Simulation summary

Crystal & Space group & System & Method & Remark & Net spin moment of the cell [μB] & Largest spin moment on one atom [μB] \\
\hline
In6GaP4As3 & Cm & neutral As vacancy (next to 1 Ga and 3 In), 42-atom cell & HSE06 hybrid DFT & doubtful & 0.500 & 0.090 \\